Calculated properties

crystal & space group & case & functional & remark & result \\
\hline
Ge5C3 & P-43m & - & r²SCAN & - & calculated band gap 0.00 eV \\
Hf₃ZrN₄ & Pmmm & C_N defect (site 1 of 3), 12.5% C-doped & GGA-PBEsol & - & density of states within about 0.4 eV of the Fermi level 0.291 states/eV per atom \\
B₃As₂Sb & P3m1 & Sn_As defect (site 1 of 2), site fraction 1/8 & r²SCAN & - & lattice constant a 3.521 Å; lattice constant c 8.683 Å; mean distance from the doped site to its 4 nearest neighbours 2.243 Å; change in volume per atom 2.248 % \\
Al₂PSb & R3m & (112̄0) slab, d_slab = 10.3 Å & GGA-PBEsol & - & surface energy 0.62 J/m2 \\
CsCl-type LiAg & - & (110) slab, d_slab = 9.0 Å & DFT-LDA & doubtful & density of states within about 0.2 eV of the Fermi level 0.319 states/eV per atom \\
SnGe & Pmma & (001) slab, d_slab = 18.5 Å, hydrogen termination & GGA-PBEsol & - & distance between the film's outermost nuclei other than H 16.66 Å; shortest distance between two atoms other than H 2.533 Å \\
A15 Nb3Pt & Pm-3n & neutral Nb vacancy, 32-atom cell & GGA-PBEsol & doubtful & density of states within about 0.4 eV of the Fermi level 0.966 states/eV per atom \\
InAl₂P₃ & P3m1 & (112̄0) slab, d_slab = 8.0 Å & DFT-LDA & doubtful: it includes the strain energy of another functional's geometry & surface energy 0.91 J/m2 \\
CoRh₂O₄ & Fd3̄m & - & GGA-PBEsol & - & volume 10.7 Å³/atom \\
Ba₂FeNbO₆ & Pmm2 & - & GGA-PBE & not the ground state & volume 13.7 Å³/atom \\
TaNbO₅ & Pm & Hᵢ× defect, 28-atom supercell, referenced to the pure elements & r²SCAN & doubtful: it includes the strain energy of another functional's geometry & formation energy 2.27 eV \\
rock-salt RbCl & Fm3̄m & (001) slab, d_slab = 16.7 Å & DFT-LDA & doubtful: it includes the strain energy of another functional's geometry & surface energy 0.17 J/m2 \\
MnSiN₂ & Pna2₁ & In_Si defect, site fraction 1/8 & GGA-PBEsol & - & substitution energy 4.12 eV \\
Li4TaBiNb2O12 & R3 & - & WC & doubtful: it includes the strain energy of another functional's geometry & formation energy -2.30 eV/atom \\
Li₃Mg & Fm3̄m & - & DFT-LDA & - & density of states within about 0.4 eV of the Fermi level 0.491 states/eV per atom; shear modulus (Hill average) 7.11 GPa; Young's modulus (Hill average) 19.16 GPa; energy of mixing from Li and Mg in the Im-3m structure -43.56 meV/atom; Poisson's ratio (Hill average) 0.348 \\
Na₁₀In₂Se₃S₅ & P1 & - & MACE-MPA-0 (machine-learned potential) & - & transverse speed of sound in a polycrystal 1.900 km/s; elastic Debye temperature 215.2 K \\